Computed values

CoNi₁₅Zn₄ (P4/mmm)
functional: r2SCAN + SOC
MAE per unit volume: 0.23 MJ/m³
magnetocrystalline anisotropy energy: 0.019 meV per magnetic atom
μ₀H_a: 1.1 T
κ (magnetic hardness): 1.00